Crystal & Space group & Case & Method & Remark & Result \\
\hline
the reaction HCO* → CH* + O* on W(110) & - & - & optB88-vdW//rev-vdW-DF2 & not checked against measurements & reaction energy (each species adsorbed separately) -1.98 eV \\
β-Si3N4 & P63/m & Ti on Si's site next to a vacancy of N, charge 0, spin 1/2, on the N site with 3 Si at a mean 1.73 Å, about Cs symmetry, nucleus: Si with 4 N at 1.70 to 1.75 Å, 2.96 Å from the atom with the most spin, mean of 2 alike & HSE & - & net spin on the atom (in its Voronoi cell) 0.003 electrons; net s spin on the atom (in its PAW sphere) 0.002 electrons; net p spin on the atom (in its PAW sphere) 0.002 electrons \\